{"formula": "amorphous indium-zinc oxide (1:2 In:Zn)", "case": "O atom (neighbours Zn at 1.92 Å (which has 4 O), Zn at 1.95 Å (4 O), In at 2.09 Å (6 O); 3.96 Å from the defect) at an O vacancy (charge 0; the missing O was bonded to 2 In and 2 Zn; nearest metals In at 1.5 Å, Zn at 1.9 Å, In at 2.6 Å, Zn at 3.0 Å and Zn at 3.0 Å)", "xc": "r²SCAN with a full core hole", "remark": "such values missed their lab check; a learned potential made the glass", "chemical shift of the O K absorption edge onset vs. the same atom with the defect absent [eV]": -0.09, "O K-edge absorption centroid shift relative to the same atom without the defect [eV]": 0.10}
{"formula": "amorphous indium-gallium oxide (1:5 In:Ga)", "case": "O atom (neighbours Ga at 1.85 Å (which has 4 O), Ga at 1.91 Å (4 O), Ga at 1.96 Å (4 O); 2.23 Å from the defect) at an O vacancy (charge +2; the missing O was bonded to 3 Ga; nearest metals Ga at 1.8 Å, Ga at 2.3 Å, Ga at 2.4 Å, Ga at 2.5 Å and In at 3.5 Å)", "xc": "r²SCAN with half a core hole", "remark": "such values missed their lab check; a learned potential made the glass", "chemical shift of the O K absorption edge onset vs. the same atom with the defect absent [eV]": 0.14, "O K-edge absorption centroid shift relative to the same atom without the defect [eV]": -0.17}